A (110) film of InAs (about 9 Å thick, with phosphorus in place of the outermost arsenic) was studied in HSE06@PBE (remark: doubtful: the k-mesh, or the interpolation on it, may be too coarse), where its ionization potential equals 5.45 eV.

Within GGA-PBEsol, a (010) slab of ordered Hf<sub>0.5</sub>Zr<sub>0.5</sub>S<sub>2</sub> in P2<sub>1</sub>/c (9.4 Å thick layer) is found to have an ionization potential of 6.38 eV.